With r²SCAN, we obtain for H₂TaNbO₆ (R3) a hole mass (harmonic mean over directions) of 0.992 m_e.

Calculations on Ba₂GaNbO₆ (P4/mmm) (-2.4% uniaxial strain parallel to [100]) with r²SCAN (remark: doubtful) yield a hole mass (harmonic mean over directions) of 1.488 m_e.

With GLLB-SC, we obtain for Hg₂Mg₂SSe₃ (P3m1) a hole mass (harmonic mean over directions) of 0.283 m_e.

Calculations on Cs₅LiSbAs (R3m) with r²SCAN yield a hole mass (harmonic mean over directions) of 1.165 m_e.

Calculations on n-butane (C₄H₁₀) (-3.6% (001) biaxial strain) with HSE06+D3 (remark: doubtful) yield a hole mass (harmonic mean over directions) of 2.672 m_e.

With r²SCAN, we obtain for Cs₂UO₂Cl₄ (cesium uranyl tetrachloride) (C2/m) (remark: doubtful) a hole mass (harmonic mean over directions) of 6.435 m_e.

Calculations on Pb₃CdS₂Se₂ (R3m) (-2.25% (112̄0) biaxial strain, out-of-plane dimension fixed) with TASK yield a hole mass (harmonic mean over directions) of 0.301 m_e.

With GGA-PBEsol, we obtain for Sr₃WO₆ (tristrontium tungstate) (Fm3̄m) (remark: doubtful) a hole mass (harmonic mean over directions) of 1.714 m_e.

Calculations on NaLiTa2S4 (P-3m1) with rVV10 yield a hole mass (harmonic mean over directions) of 0.633 m_e, a shear modulus (Hill average) of 55.20 GPa, a Young's modulus (Hill average) of 135.8 GPa, an elastic constant C11 of 184.9 GPa and an elastic constant C12 of 49.84 GPa.

With HSE06+D3(BJ), we obtain for C₆H₂B₂Cl₂Se₄ (P1̄) (-3% (001) biaxial strain) (remark: doubtful) a hole mass (harmonic mean over directions) of 2.036 m_e.

With MS-B86bl, we obtain for Ru₂As₂TeSe (P1̄) (constrained to the Fe₂As₂TeSe lattice) (remark: doubtful) a hole mass (harmonic mean over directions) of 0.583 m_e.

With r²SCAN, we obtain for Sr2Ca2Bi2Se (I4/mmm) a hole mass (harmonic mean over directions) of 0.244 m_e and a median energy of the optical transitions of 3.123 eV.